First-principles data

Within DFT (LDA), Zr5Mn4Ru in P4/mmm (on the lattice of Nb5Mn4Ru) (remark: doubtful) is found to have a DOS near EF (about ±0.2 eV) of 0.988 states/eV per atom.

Within DFT-HSE06, Y2Ni2Zn in Immm (+1.5% shear strain between [100] and [010]) is found to have a DOS near EF (about ±0.2 eV) of 0.492 states/eV per atom, a ΔE vs. the undeformed cell of 0.648 meV per atom and a shearing stress (τ) of 0.746 GPa.

Zr3Se2Te4 in P-3m1 (-0.75% biaxial strain in the (0001) plane) was studied in DFT (LDA), where its DOS near EF (about ±0.2 eV) equals 0.301 states/eV per atom, its ΔE vs. the undeformed cell equals 0.901 meV per atom and its mean biaxial stress (tension positive) equals -0.793 GPa.

TaCoNi2 in Amm2 (+3% biaxial strain in the (001) plane) was studied in DFT-PBEsol, where its DOS near EF (about ±0.2 eV) equals 0.466 states/eV per atom, its ΔE vs. the undeformed cell equals 27.80 meV per atom and its mean biaxial stress (tension positive) equals 12.09 GPa.

NbNi2Sn in Fm-3m was studied in N12, where its DOS near EF (about ±0.2 eV) equals 0.577 states/eV per atom, its average Fermi velocity equals 3.948 10⁵ m/s, its Voigt–Reuss–Hill shear modulus equals 47.78 GPa, its polycrystalline Young's modulus (Hill) equals 131.9 GPa, its elastic modulus C11 equals 214.2 GPa and its elastic modulus C12 equals 169.4 GPa.

AgAuCuIn in F-43m (in the PdAuAgIn lattice) was studied in DFT-r2SCAN, where its DOS near EF (about ±0.2 eV) equals 0.260 states/eV per atom and its average Fermi velocity equals 13.72 10⁵ m/s.

Cu2Ta in Cmcm was studied in DFT-PBEsol, where its DOS near EF (about ±0.2 eV) equals 0.717 states/eV per atom.

CoHf4Ru3 in Pmmm ((001) biaxial strain, ε = +0.5%) was studied in MS0, where its DOS near EF (about ±0.2 eV) equals 0.380 states/eV per atom, its spin polarization P close to the Fermi level equals 43.33 % and its maximum site-projected spin moment equals 1.488 μB.

InLa2Pt4Sn3 in P-4m2 was studied in DFT-PBEsol (remark: doubtful), where its DOS near EF (about ±0.2 eV) equals 0.533 states/eV per atom.

Co2Ni2SnU in Imm2 ((100) biaxial strain, ε = +3.6%) was studied in DFT-HSE06 (remark: doubtful: the average over energy may be far from the value at the Fermi level itself, and can even change the other way), where its DOS near EF (about ±0.2 eV) equals 0.635 states/eV per atom.

Within OFR2, InPt3Sc4 in R-3m is found to have a DOS near EF (about ±0.2 eV) of 0.583 states/eV per atom.

Co2AgNi5 in P2 (+1.5% biaxial strain in the (001) plane, other dimensions held) was studied in DFT-r2SCAN, where its DOS near EF (about ±0.2 eV) equals 0.974 states/eV per atom, its spin polarization P close to the Fermi level equals -71.22 %, its maximum site-projected spin moment equals 2.027 μB, its ΔE vs. the undeformed cell equals 6.623 meV per atom and its mean biaxial stress (tension positive) equals 6.285 GPa.

Mg4LaAl3 in P4/mmm was studied in r2SCAN+SOC, where its DOS near EF (about ±0.2 eV) equals 0.361 states/eV per atom.

Within vdW-DF, AlNi6Te2 in I4mm is found to have a DOS near EF (about ±0.2 eV) of 0.619 states/eV per atom.

Within DFT (LDA), HfN2SiZr4 in P-6m2 is found to have a DOS near EF (about ±0.2 eV) of 0.543 states/eV per atom.

Within DFT (LDA), GaHf4N2Zn in P-6m2 is found to have a DOS near EF (about ±0.2 eV) of 0.309 states/eV per atom.

Al3Ta2 in Cmcm was studied in optB88-vdW, where its DOS near EF (about ±0.2 eV) equals 0.563 states/eV per atom.

AlB4P3Sb2 in Imm2 was studied in DFT (LDA), where its DOS near EF (about ±0.2 eV) equals 0.156 states/eV per atom.

Al5Pt3Ti in Imm2 was studied in OFR2, where its DOS near EF (about ±0.2 eV) equals 0.579 states/eV per atom.

Within DFT-PBEsol, In5PdY3 in P-62m is found to have a DOS near EF (about ±0.2 eV) of 0.310 states/eV per atom, a Voigt–Reuss–Hill shear modulus of 48.43 GPa, a polycrystalline Young's modulus (Hill) of 120.7 GPa, an elastic modulus C11 of 134.6 GPa, an elastic modulus C12 of 48.58 GPa and an elastic modulus C13 of 55.78 GPa.

Within DFT-r2SCAN, HgPb3Te4 in P4/mmm (external pressure of 8 GPa) (remark: doubtful: the average over energy may be far from the value at the Fermi level itself, and can even change the other way) is found to have a DOS near EF (about ±0.2 eV) of 0.252 states/eV per atom.

CsCl-type CuTi was studied in DFT (LDA), where its DOS near EF (about ±0.2 eV) equals 1.399 states/eV per atom, its average Fermi velocity equals 2.361 10⁵ m/s, its spin polarization P close to the Fermi level equals 2.46 % and its maximum site-projected spin moment equals 0.441 μB.

Within HSEsol, Bi4SSc5 in I4/mmm is found to have a DOS near EF (about ±0.2 eV) of 0.212 states/eV per atom.

Hf3SSe3Te2 in P3m1 was studied in r2SCAN+D3(BJ), where its DOS near EF (about ±0.2 eV) equals 0.158 states/eV per atom.

Within DFT-PBEsol, CuFe2InSe4 in I-42m is found to have a DOS near EF (about ±0.2 eV) of 0.913 states/eV per atom and a maximum site-projected spin moment of 2.789 μB.

Ge2NbSi4W2 in Fmm2 was studied in HSE12+SOC, where its DOS near EF (about ±0.2 eV) equals 0.223 states/eV per atom.

Within r2SCAN+SOC, InLu4Pd5 in P4/mmm (in the Sc4Pd5In lattice) is found to have a DOS near EF (about ±0.2 eV) of 0.514 states/eV per atom.

Within PBEsol+U, CsCl-type nickel monoxide (remark: not the ground state) is found to have a DOS near EF (about ±0.2 eV) of 1.059 states/eV per atom, an average Fermi velocity of 2.112 10⁵ m/s, a spin polarization P close to the Fermi level of -100 % and a maximum site-projected spin moment of 1.596 μB. In experiments on NiO (Fm-3m), the ordered moment is 1.81 μB (single crystal, for Ni, spin moment gS, neutron diffraction).

HgMgZr in P4/nmm (in the MgZrZn lattice) was studied in DFT-PBEsol, where its DOS near EF (about ±0.2 eV) equals 0.523 states/eV per atom.

Pd2PtW in I4/mmm ((001) biaxial strain, ε∥ = +4.5%, ε⊥ = 0) was studied in MS-B86bl, where its DOS near EF (about ±0.2 eV) equals 0.702 states/eV per atom and its average Fermi velocity equals 3.946 10⁵ m/s.

MnBSi in P21/m was studied in DFT-HSE06, where its DOS near EF (about ±0.2 eV) equals 0.051 states/eV per atom.

Within DFT (LDA), Al3Mo2 in I4/mmm (external pressure of 3 GPa) is found to have a DOS near EF (about ±0.2 eV) of 0.529 states/eV per atom.